Q: What does LAK ΔSCF on r2SCAN geometries give for an O atom (of a hydroxyl; neighbours Ga at 2.10 Å (which has 5 O), In at 2.18 Å (5 O), In at 2.32 Å (6 O); H at 0.976 Å; 0.98 Å from the defect) at interstitial H (charge -1; as a hydroxyl; nearest metals Ga at 2.5 Å, Ga at 2.6 Å, In at 2.6 Å, Ga at 2.8 Å and In at 2.8 Å) in non-crystalline In-Ga oxide of metal composition In:Ga = 1:2 (remark: a learned potential made the glass; metals trap two of the electrons, and in HSE06 such forms are almost never as stable as charge +1; includes a lasting rearrangement of the glass; without the cell's charged background, about 0.2 eV higher per unit of positive charge)?
A: The ΔEB(O 1s) with respect to the pristine-film O average is 1.66 eV.

Q: What does DFT (PBEsol) give for Be-Ge codoped zincblende GaN with 8.33% and 8.33% of the cations replaced, respectively (fully relaxed, single Ga40Be4Ge4N48 SQS) (remark: not checked against measurements)?
A: The energy difference from the wurtzite phase, E − E_wurtzite is -7.1 meV per formula unit.

Task: estimate the hybrid DFT (HSE06) result for the O–Zr complex (O(N)–Zr(Al)) in wurtzite aluminium nitride (charge +1, spin 1/2, about Cs symmetry, nucleus: Al with 4 N at 1.86 to 1.93 Å, 2.95 Å from the atom with the most spin, mean of 2 alike).
Answer: ²⁷Al nuclear quadrupole coupling constant (NQCC) -5.29 MHz, asymmetry of the EFG tensor 0.77, atomic spin population (Voronoi partitioning) 0.013 electrons, s-orbital spin population in the atom's PAW sphere 0.001 electrons and d-orbital spin population in the atom's PAW sphere 0.002 electrons

Task: estimate the r2SCAN+rVV10 result for the reaction La-O + CH3OH → La-OCH3 + H-O of one molecule with one La-O bond in non-crystalline La2Si2O7 (at one 2.16 Å bond selected for low transition-state and product energies, attacked La coordinated by 6 O, leaving O by 3 La, La–O–La angles of 127° and 138° to the breaking bond) (remark: a learned potential made the glass; the attacked bond doesn't fully break).
Answer: computed Eg (Γ point, TS) 4.68 eV and computed zone-centre energy gap of the cell at the product geometry 4.38 eV

Q: What does r2SCAN+rVV10 give for the reaction Hf-O + HCl → Hf-Cl + H-O of one molecule with one Hf-O bond in non-crystalline Hf2Si2O5N2 (attack on Hf with 3 O and 2 N neighbours at one 2.24 Å bond selected for a low-lying transition state, the departing O having 1 Si and 2 Hf neighbours at 110° and 112° to the bond) (remark: this method missed its lab check on reaction energies; a learned potential made the glass; other bonds change too; the search is unsure in glasses with a metal; the molecule falls apart with no barrier; the attacked bond doesn't fully break; includes a lasting rearrangement of the glass)?
A: The Gibbs free energy of reaction at 25 °C with each gas at 1 bar is -0.04 eV, the Gibbs free energy of reaction at 400 °C with each gas at 1 bar is 0.57 eV and the Gibbs free energy of reaction at 900 °C with each gas at 1 bar is 1.35 eV.

Task: estimate the optB88-vdW//rev-vdW-DF2 result for Mo(N(CH3)2)4 adsorbed on Mo(321) precovered with 3.0 N(CH3)2 per nm² (surface cell area 1.67 nm²) (remark: a rough estimate, and no saddle).
Answer: ΔE_pen of the molecule through the layer, relative to the free gas-phase molecule 0.91 eV

Task: estimate the DD-r2SCAN result for Y on the In site in bixbyite diindium trioxide [Ia-3] (In site in a shell of 6 O, mean radius 2.19 Å, charge states +1 and 0 with net moments of 1 μB and 0 μB respectively) (remark: such values missed their lab check).
Answer: effective phonon energy at charge +1, +1/0 configuration coordinate 26 meV, structural relaxation energy of the q = 0 state from the atomic positions of the q = +1 state 1.35 eV, mean number of phonons emitted (Huang–Rhys factor) on relaxing in charge state 0 from the charge +1 geometry 37, effective phonon energy at charge 0, +1/0 configuration coordinate 33 meV and emission FWHM at 0 K for electron capture in charge state +1 0.53 eV

Task: estimate the r2SCAN ΔSCF on r2SCAN+rVV10 geometries result for a C atom (bonded to 2 H and 2 C; one of 2 alike) of intact adsorbed Ru(EtCp)2 on buckled-dimer Si0.5Ge0.5(100)p(2×2) surface without adsorbates (adsorbed at an areal density of 0.82/nm²) (remark: its lab check passed, but had no case like this; one random arrangement of the alloy; partly dissociated, with a bond stretched by over 18%).
Answer: C 1s core ionization energy (relative to the vacuum level of the surface with no adsorbate, calibrated using one experimental peak) 290.06 eV

Q: What does rev-vdW-DF2 give for a single Sn adatom on θ-TaN(0001), with a full layer of NH in the places of the next N (remark: an idealized termination)?
A: The shortest interatomic distance to N at the equilibrium adsorption site (lowest in energy) is 2.19 Å, the vertical adatom height in the most favourable adsorption site, referenced to the clean surface's outermost atom is 0.56 Å, the Bader charge at the most stable site is 1.11 e and the Hirshfeld spin moment (absolute value) of the adsorbed atom at its global-minimum adsorption site is 0.00 μB.

Q: What does detailed balance with unit sticking on optB88-vdW//rev-vdW-DF2 give for Al(iPr-amd)(CH3)2 adsorbed on Al/Cu-terminated θ-CuAl2(101) (iPr-amd: N,N'-diisopropylacetamidinate) (remark: the same calculation in rev-vdW-DF2 missed its lab check on binding energies)?
A: The log10 of the thermal desorption rate constant k_des in s⁻¹ at 200 °C is 8.7, the log10 of the thermal desorption rate constant k_des in s⁻¹ at 300 °C is 10.7 and the log10 of the thermal desorption rate constant k_des in s⁻¹ at 400 °C is 12.0.

Q: What does r2SCAN+rVV10 give for the reaction ZnEt2 → ZnEt* + Et* (dissociative adsorption) on clean Ta(110) (1.23 nm² surface cell)?
A: The zero-point vibrational energy (ZPVE) correction to the barrier height, measured from the adsorbed state is -0.02 eV, the ZPE correction to the apparent activation barrier, measured from the separated reactants is -0.09 eV, the zero-point correction to E_ads before reaction is -0.07 eV and the zero-point energy correction to the reaction energy from the separated reactants to the product is -0.06 eV.

Task: estimate the PBE0-D3(BJ) on r2SCAN+rVV10 geometries result for the reaction Si-O + H2S → Si-SH + H-O of one molecule with one Si-O bond in porous organosilicate glass (SiCOH) with two methyl groups to three Si (modelled as Si27C18O45H54) (at one 1.61 Å bond picked as typical, with the attacked Si bonded to 4 O, and the leaving O to 2 Si at an angle of 149° to the bond) (remark: not checked against measurements; the glass is a bond-switching model).
Answer: energy of the molecular precursor state relative to the gas-phase molecule plus the empty glass -0.44 eV

Task: estimate the DFT (PBEsol) result for the band of the C-H stretch of CH bonded to two C and Pt (the lower in wavenumber of 2 such; one mode per cell) at the reacting site after the step Pt(MeCp)Me3 → Pt(MeCp)Me2* + Me* on Ru(0001), with a quarter layer of O in hcp hollows (2×2) (cell area 1.0 nm²) (remark: the product may have lower forms).
Answer: average bond length for the stretching mode 1.122 Å

Task: estimate the DFT (r2SCAN) result for an extra Ti atom in amorphous HfO2 (charge +1, Fermi level at mid-gap, mean over cells' lowest sites) (remark: not checked against measurements; a learned potential made the glass; an electronic state is unsure; the glass settled further in some cells; charge or spin leaves the guest in some cells).
Answer: E_sol vs. bulk Ti -0.91 eV and E_sol vs. isolated Ti atom -5.55 eV

Task: estimate the PBEsol on r2SCAN+rVV10 geometries result for a free-standing (011) film of 8 cation layers cut from polar orthorhombic (Pca21) HfO2 (polar axis c, 1×2 cell, with 3 × (F⁻ added on the positive face and O replaced by F on the negative face) per 74 Å² cell) (remark: not checked against measurements; includes the effect of the field from its faces' net charge; the bare film is only metastable; it may have no barrier to the lower form; only metastable).
Answer: formation energy per surface charge pair from the bare film and HF, with H2O as byproduct (negative values are favorable) -3.129 eV

Task: estimate the DFT (r2SCAN) result for an O atom (bonded to 1 In and 2 Ga; 2.48 Å from the defect) at an O vacancy holding one H (charge -1; as H on metal; the missing O was bonded to 3 In and 1 Ga; nearest metals In at 1.9 Å, In at 2.0 Å, Ga at 2.1 Å, In at 2.7 Å and Ga at 3.7 Å) in non-crystalline In-Ga oxide of metal composition In:Ga = 3:1 (remark: such values missed their lab check; a learned potential made the glass; it may ionize in a larger cell; metals trap two of the electrons, and in HSE06 such forms are almost never as stable as charge +1).
Answer: nuclear quadrupole coupling constant C_Q of ¹⁷O 5.21 MHz and asymmetry ηQ of the quadrupole coupling tensor 0.37

Task: estimate the DFT (r2SCAN) result for Mn at the coincidence interface of Rh(111) with bcc Ta(110) (most stable site, one solute atom per 0.75 nm², matched at 6:5 surface cells, rotated by 19.5°, Ta strained by -0.4% and -2.4%) (remark: an idealized interface, with no sites tried inside the Ta).
Answer: nearest Rh neighbor distance of the Mn solute 2.63 Å, net Bader charge of the Mn solute 0.89 e, Hirshfeld magnetic moment on the Mn solute atom 3.70 μB and Voronoi atomic volume of segregated Mn 13.8 Å³

Task: estimate the B3LYP-D4/C-PCM result for the aqueous cleavage of the Si-Ge bond of Si(OH)2-Ge on an edge of a ten-atom cage cut from silicon and capped with H, as on a (100) face, with Si elsewhere (a cluster model of SiGe) by OH⁻ (1 M etchant, 3 more waters treated explicitly, associative channel) (remark: this method missed its lab check; ωB97M-V's barriers for Ge and SiGe are far above those from measured etch rates).
Answer: free-energy increase ΔG at 25 °C between the two states identified by ωB97M-V as setting the barrier 74.0 kJ/mol

Q: What does ωB97M-V//ωB97X-D3(BJ) give for the gas-phase dissociative ionization e⁻ + SnMe3(NiPr2) → SnMe3⁺ + NiPr2 + 2 e⁻ (remark: not checked against measurements)?
A: The thermodynamic energy threshold E_thr at 0 K is 8.99 eV.

Q: What does LDA on r2SCAN+rVV10 geometries give for a ferroelectric o-phase (Pca21) HfO2 (001) layer between two grounded Ti-terminated TiN (111) contacts (8 cation planes thick, rock-salt TiN strained to fit the film, abrupt single-domain model, polarization counted from cubic fluorite, with 1 O added for each outermost cation at its top interface) (remark: not checked against measurements)?
A: The difference in average electron barrier height of the two interfaces (polarization up minus down) is -0.39 eV and the excess energy of the P↑ state over the P↓ state is -0.49 J/m^2.

Q: What does RPBE on r2SCAN geometries give for Zr-site Mg in amorphous ZrB2 (avg. over sites) (remark: not checked against measurements; a learned potential made the glass)?
A: The formation energy of the substitutional atom, bulk Mg and Zr references is 1.82 eV.

Q: What does PBEsol on HSE06 geometries give for Be on Si's site next to N on C's site in 4H-SiC [P63mc] (4H polytype, charge 0, spin 1/2, on the hexagonal site of C and the hexagonal site of Si, about Cs symmetry, nucleus: Si with 4 C at 1.86 to 1.89 Å, 1.86 Å from the atom with the most spin) (remark: the isotropic part lacks core polarization)?
A: The ²⁹Si isotropic hyperfine coupling constant is 15.1 MHz and the anisotropic ²⁹Si hyperfine constant b (A∥ = a + 2b) is -0.20 MHz.

Q: What does r2SCAN+rVV10 give for the band of the rock of CH3 bonded to Si (mixed with the wag of SiH2 bonded to C and Si; 2 modes per cell) at the reacting site after the step SiH3CH3(g) → SiH2CH3* + H* (at the two atoms of one dimer (bare Si and bare Si)) on clean Si0.25Ge0.75(001)-(2×1) surface (cell area 2.5 nm²) (remark: not checked against measurements; the product may have lower forms)?
A: The IIR per cell (E ⊥ surface) is 96 km/mol.

Q: What does LC-ωPBE-D3(BJ)/SMD//B3LYP-D4 give for solution-phase oxidation of the Ge-Ge linkage of GeH(SiH3)2-GeH3 (a molecular cluster representing SiGe) by CH3C(O)OOH in water (+3 explicit H2O, 1 M etchant, 1-step oxidation) (remark: this method missed its lab check; B3LYP-D4 and ωB97M-V disagree, so the saddle may be misplaced; ωB97M-V's barriers for Ge and SiGe are far above those from measured etch rates)?
A: The common logarithm of the transition-state theory (TST) rate per bond per second in 1 molar etchant at 25 °C is -18.5.